Simulation summary

When rock-salt GaN co-doped with 12.5 at.% Zn and 12.5 at.% Si (cation basis) (σ = 0, single SQS configuration, Ga36Zn6Si6N48) is calculated with r2SCAN meta-GGA (remark: not checked against measurements), the lattice parameter a is 4.202 Å.

When an In atom (neighbours O at 2.09, 2.17, 2.17, 2.19 and 2.26 Å; nearest metal Ga at 3.04 Å; 2.43 Å from the defect) at an O vacancy (charge +1; the missing O was bonded to 2 In and 1 Ga; nearest metals Ga at 1.9 Å, In at 2.1 Å, In at 2.4 Å, Ga at 3.0 Å and Ga at 3.4 Å) in amorphous In-Ga oxide (In:Ga = 1:2) is calculated with r2SCAN meta-GGA (remark: a learned potential made the glass; this form is never the stable one in HSE06), the s contribution to the local spin moment in the PAW sphere is 0.002 electrons, the p-electron spin moment of the atom within its PAW sphere is 0.000 electrons and the l = 2 spin population in the atom's PAW augmentation sphere is 0.000 electrons.

When a C atom (in C6H15O3Si; bonded to 2 H, O and C; one of 3 alike) of the adsorbed product of the step O-H* + Si(OEt)4 → O-Si(OEt)3* + EtOH on (101) surface of α-cristobalite SiO2 with a single-silanol density of 4.9 nm⁻² (adsorption density 0.61 nm⁻²) is calculated with HSE06 ΔSCF on r2SCAN+rVV10 geometries (remark: not checked against measurements; the product may have lower forms), the core-level C 1s binding-energy shift (relative to C bonded to 2 H, O and C in gaseous Si(OEt)4) is 0.21 eV.

We ran RPBE on r2SCAN+rVV10 geometries on single Cs atom on freestanding monolayer h-BN with one B vacancy (remark: the same calculation in r2SCAN+rVV10 missed its lab check) and found that its binding strength at the deepest site, measured from the isolated atom (positive if bound) is 3.74 eV, its penetration transition-state energy vs. free atom is 3.55 eV, its relative energy of the deepest site (zero: adatom on pristine sheet) is -3.83 eV and its relative energy of the pass-through transition state (zero: adatom on pristine sheet) is 3.45 eV.

We ran HSE06 hybrid DFT on the (Zn_Si + Zn_Si) complex in c-Si (charge +1, spin 1/2, about C2h symmetry, nucleus: Zn with 3 Si at 2.37 to 2.41 Å and 1 Zn at 2.77 Å, part of the defect, 2.37 Å from the atom with the most spin, mean of 2 alike) (remark: probably depends on the cell's size; sensitive to the k-mesh; the isotropic part lacks core polarization) and found that its a_iso(⁶⁷Zn) is -16.6 MHz and its axial component (A∥ − A_iso)/2 of the ⁶⁷Zn hyperfine tensor is 5.17 MHz.

We ran ωB97X-D3(BJ) on the gas-phase oxidative addition Cu(hfac) + H2 → CuH2(hfac) (hfac: hexafluoroacetylacetonate) (remark: a species has a lower, rearranged form; a species is a high-lying triplet, not what would really form) and found that its entropy change of the reaction at 298 K and 1 bar is -86.7 J/(mol K) and its zero-point energy correction to the reaction enthalpy is -2.7 kJ mol⁻¹.

When the oxidative attack of H2O2 on the Si–Si bond of the SiGe model cluster SiH(GeH3)2-SiH3 in aqueous solution (oxidation in a single elementary step, 1 molar etchant, 3 more waters included explicitly) is calculated with ωB97M-V/C-PCM//B3LYP-D4 (remark: this method missed its lab check; the change with temperature is unreliable), the log10 of the Eyring rate constant per bond (s⁻¹) at 80 °C and 1 M etchant is -10.4.

We ran r2SCAN meta-GGA on C at the Σ11 (113)[1-10] symmetric tilt grain boundary in bcc Mo (area per solute atom of 0.99 nm²) (remark: not checked against measurements) and found that its E(solute at its most stable site on either fracture surface) − E(solute on an interstitial site in bulk Mo) is -2.41 eV.

We ran r2SCAN meta-GGA on vacancy-mediated Li diffusion in Al3Sc intermetallic (Pm-3m) (substitutional on the Al site, paired with V_Al) (remark: not checked against measurements) and found that its impurity–vacancy binding energy (positive if attractive) is -0.10 eV.

When interstitial H in amorphous In-Ga oxide (In:Ga = 1:5) (180-atom sample no. 8, Fermi level at the conduction band minimum, against ½H2) is calculated with r2SCAN meta-GGA (remark: a learned potential made the glass; the activation energy is too high, to judge by measurements), the formation energy of the most stable site plus percolation barrier for migration, charge +1 is 0.59 eV.

We ran HSE06 hybrid DFT on Pd on W's site in free-standing monolayer 2H-WSe2 (remark: such values missed their lab check) and found that its (1+/0) level relative to the valence band maximum is 0.32 eV, its (1+/0) level's depth below the conduction band minimum is 1.75 eV, its CTL (+1/0) w.r.t. vacuum is -5.15 eV, its (0/1-) level relative to the valence band maximum is 1.37 eV, its (0/1-) level's depth below the conduction band minimum is 0.70 eV and its CTL (0/-1) w.r.t. vacuum is -4.10 eV.

We ran RPBE ΔSCF on r2SCAN+rVV10 geometries on an O atom (bonded to H and O) of intact adsorbed H2O2 on adsorbate-free Rh(111) (adsorption density 1.01 nm⁻²) (remark: at best metastable, as a reacted form is lower) and found that its Fermi-referenced O 1s XPS binding energy calibrated to a single measured peak is 531.63 eV.